Crystal; Space group; Functional; Result; experimental value
Ba5Al5Sn; P-6m2; DFT-r2SCAN; "plasma energy (a) 2.4 eV; plasma energy (c) 2.0 eV"; -
SrZnSn; P63/mmc; PBEsol + spin-orbit coupling; "plasma energy 1.6 eV; root mean square Fermi speed 0.38 ×10⁶ m/s; coupling weighted logarithmic mean phonon energy 8.7 meV; coupling weighted root mean square phonon energy 10 meV; lambda times mean square phonon energy 23 meV²; phonon energy below which half of lambda lies 8.7 meV"; -
Hf; P63/mmc, hexagonal; PBEsol + spin-orbit coupling; "plasma energy 4.7 eV; root mean square Fermi speed 0.37 ×10⁶ m/s; states of both spins at Fermi level 1.30 per eV per atom; electron phonon coupling lambda 0.91; transport electron phonon coupling 0.93; phonon energy below which half of the transport coupling lies 11 meV"; Hf (hcp, P63/mmc): electron–phonon coupling constant 0.41 (by McMillan's formula, from Tc and Debye temperature with mu* = 0.17)
ScAu2; I4/mmm, tetragonal; PBEsol + spin-orbit coupling; "plasma energy (a) 4.7 eV; plasma energy (c) 3.7 eV"; -
Y8Rh5C12; C2/m, monoclinic; DFT-PBEsol; "plasma energy 2.3 eV; root mean square Fermi speed 0.37 ×10⁶ m/s; states of both spins at Fermi level 0.21 per eV per atom; electron phonon coupling lambda 0.48; transport electron phonon coupling 0.49; phonon energy below which half of the transport coupling lies 11 meV"; -
Ba3Pd2Zn2; Immm; DFT-r2SCAN; "plasma energy (a) 3.4 eV; plasma energy (b) 3.2 eV; plasma energy (c) 2.5 eV"; -
LaPdGe2; Cmcm, orthorhombic; DFT-r2SCAN; "plasma energy 4.4 eV; root mean square Fermi speed 0.68 ×10⁶ m/s; states of both spins at Fermi level 0.34 per eV per atom; electron phonon coupling lambda 0.49; transport electron phonon coupling 0.48; phonon energy below which half of the transport coupling lies 11 meV"; -
MgPdBi; F-43m; DFT-r2SCAN; "plasma energy 6.0 eV; root mean square Fermi speed 0.91 ×10⁶ m/s; states of both spins at Fermi level 0.37 per eV per atom; electron phonon coupling lambda 0.35; transport electron phonon coupling 0.34; phonon energy below which half of the transport coupling lies 11 meV"; -
CsCl-type YbZn; -; DFT-r2SCAN; "plasma energy 4.4 eV; root mean square Fermi speed 0.44 ×10⁶ m/s; states of both spins at Fermi level 0.84 per eV per atom; electron phonon coupling lambda 0.15; transport electron phonon coupling 0.21; phonon energy below which half of the transport coupling lies 14 meV"; -
Hf3In; Pm-3m, cubic; PBEsol + spin-orbit coupling; "plasma energy 3.6 eV; root mean square Fermi speed 0.39 ×10⁶ m/s; states of both spins at Fermi level 0.70 per eV per atom; electron phonon coupling lambda 0.35; transport electron phonon coupling 0.35; phonon energy below which half of the transport coupling lies 13 meV"; -
TiAl3-type NbGa3; -; DFT-r2SCAN; "plasma energy 2.1 eV; root mean square Fermi speed 0.41 ×10⁶ m/s; coupling weighted logarithmic mean phonon energy 19 meV; coupling weighted root mean square phonon energy 22 meV; lambda times mean square phonon energy 58 meV²; phonon energy below which half of lambda lies 20 meV"; -
YNiC2; Amm2, orthorhombic; DFT-r2SCAN; "plasma energy 3.2 eV; root mean square Fermi speed 0.42 ×10⁶ m/s; coupling weighted logarithmic mean phonon energy 25 meV; coupling weighted root mean square phonon energy 43 meV; lambda times mean square phonon energy 980 meV²; phonon energy below which half of lambda lies 23 meV"; -
NiAs-type RhBi; -; PBEsol + spin-orbit coupling; "plasma energy (a) 6.0 eV; plasma energy (c) 5.0 eV"; -
BaSi; Cmcm, orthorhombic; DFT-r2SCAN; "plasma energy 1.7 eV; root mean square Fermi speed 0.36 ×10⁶ m/s; coupling weighted logarithmic mean phonon energy 12 meV; coupling weighted root mean square phonon energy 19 meV; lambda times mean square phonon energy 58 meV²; phonon energy below which half of lambda lies 11 meV"; -
MoRhP; Pnma; DFT-r2SCAN; "plasma energy 2.4 eV; root mean square Fermi speed 0.30 ×10⁶ m/s; coupling weighted logarithmic mean phonon energy 21 meV; coupling weighted root mean square phonon energy 25 meV; lambda times mean square phonon energy 200 meV²; phonon energy below which half of lambda lies 21 meV"; -
Ho2NiAs2; P63/mmc, hexagonal; DFT-r2SCAN; "plasma energy (a) 2.3 eV; plasma energy (c) 1.7 eV"; -